{"formula": "Si(100)-(2×1) with H-saturated dimers (1 H on each dimer Si)", "case": "one impact of a neutral 50 eV Ar atom, incidence angle 75° to the normal, impact parameters 1.61 Å (H, 1.4 Å above the top) and 0.75 Å (H, 1.4 Å above the top), 0 K, depth zero at the highest host atom, positive inward, negative outward", "xc": "r2SCAN molecular dynamics", "remark": "one trajectory, not a mean", "depth of the impinging particle after 0.8 fs of simulation time [Å]": -4.22, "depth of the impinging particle after 5 fs of simulation time [Å]": -4.05, "depth of the impinging particle after 9.2 fs of simulation time [Å]": -3.88, "depth of the impinging particle after 13.4 fs of simulation time [Å]": -3.71, "depth of the impinging particle after 17.6 fs of simulation time [Å]": -3.55, "depth of the impinging particle after 21.7 fs of simulation time [Å]": -3.38}
{"formula": "bare W(110)", "case": "one impact of a neutral 50 eV Ar atom, incident at 30° from the normal, on a line that passes 1.73 Å from W at the top and 0.96 Å from W at the top, slab at 0 K, depths below the host's highest atom, negative above it", "xc": "r2SCAN molecular dynamics", "remark": "one trajectory, not a mean", "depth of the impinging particle after 26.8 fs of simulation time [Å]": -0.90, "depth of the impinging particle after 29.2 fs of simulation time [Å]": -0.73, "depth of the impinging particle after 43 fs of simulation time [Å]": -0.92, "depth of the impinging particle after 57.1 fs of simulation time [Å]": -1.90, "depth of the impinging particle after 77 fs of simulation time [Å]": -3.53, "depth of the impinging particle after 90.1 fs of simulation time [Å]": -4.62}
{"formula": "clean (100) surface of germanium with buckled dimers in a p(2×2) arrangement", "case": "one impact of a neutral 50 eV Ar atom, normal incidence, aimed 0.1 Å from the topmost Ge atom, impact parameters 0.10 Å to top-layer Ge and 1.87 Å to Ge lying 1.6 Å below the top, slab temperature 0 K, at maximum force on the projectile", "xc": "r2SCAN molecular dynamics", "remark": "the slab is thin for this impact; one trajectory, not a mean", "depth of the impinging particle referenced to the topmost atom of the host (positive downwards) [Å]": -1.13}
{"formula": "bare TiN(100)", "case": "one impact of a neutral 50 eV Ar atom, incident at 30° from the normal, on a line that passes 0.06 Å from N at the top and 1.98 Å from Ti 0.2 Å below the top, slab at 0 K, depths below the host's highest atom, negative above it", "xc": "r2SCAN molecular dynamics", "remark": "one trajectory, not a mean", "depth of the impinging particle after 0.8 fs of simulation time [Å]": -4.03, "depth of the impinging particle after 5 fs of simulation time [Å]": -3.46, "depth of the impinging particle after 9.2 fs of simulation time [Å]": -2.90, "depth of the impinging particle after 13.4 fs of simulation time [Å]": -2.34, "depth of the impinging particle after 17.6 fs of simulation time [Å]": -1.78, "depth of the impinging particle after 22.1 fs of simulation time [Å]": -1.23}
{"formula": "adsorbate-free amorphous InGaZnO₄", "case": "one impact of a neutral 5 eV H atom, normal incidence, aimed 0.1 Å from the highest In atom, on a line passing 1.69 Å from O at the top and 0.10 Å from In 1.2 Å below the top, slab at 0 K, depth measured below the host's highest atom, negative above it", "xc": "r2SCAN molecular dynamics", "remark": "one trajectory, not a mean; a learned potential made the glass", "depth of the impinging particle after 12.4 fs of simulation time [Å]": -0.84, "depth of the impinging particle after 14.5 fs of simulation time [Å]": -1.46, "depth of the impinging particle after 16.6 fs of simulation time [Å]": -2.08}